DFT (LDA) gives the antipolar Pbca phase of Hf0.5Zr0.5O2 with Sr and Ta substituted on 3.12% and 6.25% of the cation sites, respectively (zero stress, one Zr15Hf14Ta2SrO64 special quasirandom structure (SQS)) (remark: not checked against measurements) a short lattice constant of the pseudocubic cell of 4.975 angstrom, an intermediate-length cell edge in the pseudocubic setting of 5.025 angstrom and a long-axis lattice parameter of the pseudocubic cell of 5.200 angstrom.
r²SCAN+rVV10 predicts that initially adsorbate-free monoclinic HfO2(001) (restructured, HBr uptake of 11.4 molecules nm⁻²) (in-plane supercell area: 1.05 nm2) (remark: a rebuilt layer, which a real surface needn't reach) has an average Bader charge, before surface modification, on surface O atoms that receive 1 added H of -1.31 e, a mean net atomic charge (Bader) after modification, surface O with 1 added H neighbors of -1.31 e, an initial mean bond distance to back-bonded Hf neighbors, intact bonds, for surface O that takes up 1 added H of 2.055 angstrom and a mean bond distance from surface O carrying 1 added H to its back-bonded Hf neighbors, intact bonds, after modification of 2.132 angstrom.
optB88-vdW//rev-vdW-DF2 predicts that CHCHCCHCHCHCCH(a) → CHCCHCHCHCCH(a) + CH(a) on the rhodium (100) surface (remark: not checked against measurements) has an energy of reaction with all species adsorbed separately of -0.45 eV.
r²SCAN-D4//ωB97X-D3(BJ) gives the SiHCl2 + HBr abstraction channel of the gas-phase Br + SiH2Cl2 reaction (remark: the same calculation in ωB97M-V missed its lab check on activation energies; the saddle lies below the separated products) an enthalpy of activation at 298 K (doublet pathway, from separated reactants) of -6.5 kJ mol⁻¹.
DFT-r2SCAN predicts that a Ga atom (bonded to 5 O; to 4 O without the defect; 3.77 Å from the defect) at interstitial H (charge -1; as H on metal; nearest metals Ga at 1.5 Å, In at 2.5 Å, Ga at 2.6 Å, Ga at 3.1 Å and In at 3.4 Å) in a-InGaO (In:Ga = 2:1) (remark: such values missed their lab check; a learned potential made the glass; usually not the lowest form at this charge; includes a lasting rearrangement of the glass) has a ⁷¹Ga quadrupole coupling constant (C_Q) of 18.7 MHz and an electric field gradient asymmetry parameter of 0.10.
RPBE//rev-vdW-DF2 predicts that the reaction Co(CO)3(NO)* → Co(CO)2(NO)* + CO* on Al/Co-terminated CoAl(110) precovered with 4.4 H per nm² (0.91 nm² cell) has an activation energy from the adsorbed reactant of 0.08 eV, a transition-state energy relative to the gas-phase reactant of -1.02 eV and a TS energy shift, covered minus clean surface, gas-referenced of 0.07 eV.
PBE0-D3(BJ)//ωB97X-D3(BJ) predicts that the gas-phase dissociative ionization e⁻ + Ru(acac)2(cod) → Ru(acac)2 + cod⁺ + 2 e⁻ (acac: acetylacetonato, cod: 1,5-cyclooctadiene) (remark: not checked against measurements) has an Eth (thermochemical, 0 K) of 10.51 eV.
HISS predicts that interstitial O near the interface of orthorhombic HfO2(100) on amorphous SiO2 (1.2 Å into the amorphous SiO2 from interface 1, bonded to 2 O at charge +2, bonded to 1 Hf + 1 Si at charge -2, Fermi level at the VBM of orthorhombic HfO2, against O2 molecules) (remark: one site in one model; not checked against measurements) has a defect formation energy in charge state 0 of 0.92 eV and a defect formation energy in charge state -1 of 4.19 eV.
r²SCAN on HSE06 geometries predicts that the Na_i–Au_Si pair in diamond cubic silicon (charge -1, spin 1/2, about C1 symmetry, nucleus: Na with 9 Si at 2.52 to 2.78 Å and 1 Au at 2.57 Å, part of the defect, 2.77 Å from the atom with the most spin) has a ²³Na quadrupolar coupling constant CQ of -3.02 MHz and a site spin magnetisation (Voronoi-cell integration) of 0.014 electrons.
ωB97M-V/C-PCM//B3LYP-D4 predicts that the breaking of the Si-N bond by H2F3⁻(aq) in SiN_x modeled as the cluster Si(NH2)F2-NHSiH3 (3 added explicit waters, c(etchant) = 1 mol/L, along the associative path) (remark: this method missed its lab check) has a relative Gibbs energy of the pre-reactive complex (25 °C, separated reactants as zero) of 33.2 kJ mol⁻¹, a ΔG_TS1 referenced to the separate reactants (Si–F bond making and H transfer, T = 25 °C) of 44.5 kJ mol⁻¹, a ΔG of the first intermediate (adduct) vs. separated reactants at 25 °C of 12.9 kJ mol⁻¹, a ΔG‡ of TS2 (3 H transfers) measured from the separated reactants at 25 °C of 25.4 kJ mol⁻¹, a relative Gibbs energy of the adduct INT2 (25 °C, separated reactants as zero) of -39.4 kJ mol⁻¹ and a Gibbs free energy of TS3 (Si-O bond formation) relative to the separated reactants at 25 °C of -9.3 kJ mol⁻¹.
DFT-r2SCAN gives the V_O–Si_Y pair in cubic yttrium oxide (charge +2, C1 symmetry, local vibrational mode: the 2nd highest of 4) a proportion of the vibrational mode's kinetic energy localised on the silicon of the defect of 0.44, a KE(O)/KE(mode) for O at 1.68 Å from defect Si (higher ratio of 2 such atoms) of 0.23, a KE(O)/KE(mode) for O at 1.68 Å from defect Si (lower ratio of 2 such atoms) of 0.21, a KE(O)/KE(mode) for O at 1.69 Å from defect Si (higher ratio of 2 such atoms) of 0.04, a KE(O)/KE(mode) for O at 1.69 Å from defect Si (lower ratio of 2 such atoms) of 0.02 and a tilt of the defect Si atom's oscillation direction away from ⟨111⟩ of 17 deg.
DD-r²SCAN gives Mg on Si's site next to interstitial C in 4H-SiC (P63mc) (on the quasi-cubic site of Si, net spin 1 μB at charge +1 and 0 μB at charge 0, in a metastable form at charge 0) (remark: it has rearranged away from the named sites; such values missed their lab check) an emission bandwidth at 0 K for electron capture by a center of charge +1 of 0.42 eV.